Simulation summary

Si–Si bond scission by OH⁻ in water for the silicon model cluster SiF3–SiH2F, microsolvated by 3 extra waters, 1 mol/L etchant, associative route | ωB97M-V/SMD//B3LYP-D4 (remark: this method missed its lab check) | contribution of the gas-phase electronic energy to Δ‡G at T = 25 °C: 45.8 kJ/mol | continuum solvation term of the activation Gibbs energy ΔG‡ at 25 °C: 34.5 kJ/mol | contribution of the zero-point energy change to the free energy of activation at 25 °C: -5.4 kJ/mol | thermal enthalpy part of the Gibbs energy barrier at 25 °C: -1.6 kJ/mol | entropic contribution (−TΔS‡) to the Gibbs free energy of activation at 25 °C: 3.2 kJ/mol
tantalum- and lithium-doped TiO2 anatase (3 Ta and 1 Li in place of titanium in 16 formula units), energetically preferred among the configurations studied, free of stress, space group No. 25 (Pmm2), a ≤ b (ideal anatase host axes) | LDA (remark: the same calculation in r2SCAN+rVV10 missed its lab check) | soft-mode frequency ω_s in the a direction: 52 cm-1 | wavenumber of the soft transverse optical phonon polarised along b: 131 cm-1 | soft-mode frequency ω_s in the c direction: 274 cm-1 | relative contribution of the soft mode to the lattice dielectric constant along a: 0.16 | Δε_soft/ε_ion along b: 0.27 | proportion of the ionic dielectric response along c arising from the soft phonon: 0.13